At the HSE06 hybrid DFT level, a (131)-oriented surface of orthorhombic gallium antimonate [Cmmm] (O-terminated, with O and GaSb beneath, from the bulk band edges) shows an electron affinity of 5.08 eV.
At the r²SCAN+rVV10 level, a (0001)-oriented surface of tetradymite-type Bi2TeSe2 (Se-terminated, with Bi beneath, from the bulk band edges) shows an electron affinity of 4.80 eV.
At the HSE06 hybrid DFT level, a (001)-oriented surface of monoclinic HfGe2F8 [C2/m] (Ge-terminated, with F beneath, from the bulk band edges) shows an electron affinity of 1.72 eV.
According to HSE06 hybrid DFT, a (0001)-oriented surface of trigonal GeSb4Se7 [P-3m1] (Se-terminated, with Sb, Se and Ge beneath, from the bulk band edges) has an electron affinity of 4.73 eV.
At the HSE06 hybrid DFT level, a (111)-oriented surface of orthorhombic CrMoO4 [Cmm2] (terminated by a half layer of Cr, with O and MoO beneath, from the bulk band edges) shows an electron affinity of 5.19 eV.
At the r²SCAN+rVV10 level, a (100)-oriented surface of triclinic C12H12Dy2N2O16 [P-1] (terminated by H (out of CH), with H (out of HN), H, a half layer of O, N (out of HN), C, C, CHO (out of CH2O) and 2 O beneath, from the bulk band edges) (remark: 4f levels left out) shows an electron affinity of 2.24 eV.
According to r²SCAN+U, the (101) surface of MnTi2O4 [I41/a] (ending in half a plane of Ti over Mn, from the bulk band edges) has an electron affinity of 3.14 eV.
At the r²SCAN+rVV10 level, a (100)-oriented surface of cubic ordered Mg0.75Cd0.25Te [P-43m] (terminated by a half layer of Mg, with 2 Te beneath, from the bulk band edges) shows an electron affinity of 4.57 eV.
At the r2SCAN meta-GGA level, the (111) surface of Cu2ScO4 [C2/c] (ending in half a plane of Cu over 2 O, from the bulk band edges) shows an electron affinity of 5.05 eV.
At the r2SCAN meta-GGA level, a (110)-oriented surface of cubic ordered Ga0.875Al0.125As [F-43m] (Ga3AlAs4-terminated, with Ga4As4 beneath, from the bulk band edges) shows an electron affinity of 4.09 eV.
At the HSE06 hybrid DFT level, the (130) surface of ZrS3 [Cmcm] (ending in S over S and ZrS, from the bulk band edges) shows an electron affinity of 4.47 eV.
According to r2SCAN meta-GGA, a (11-1)-oriented surface of monoclinic ZnPdF5 [C2/c] (Zn-terminated, with 2 F beneath, from the bulk band edges) has an electron affinity of 6.86 eV.